Calculated properties

Compound	System	Theory	Closest P(ads)–Rh(surf) contact [Å]	Fluorine–phosphorus bond length in the adsorbate [Å]
PF3 adsorbed on Rh(111) precovered with 4.0 CO per nm²	1.01 nm² cell	rev-vdW-DF2	2.15	1.57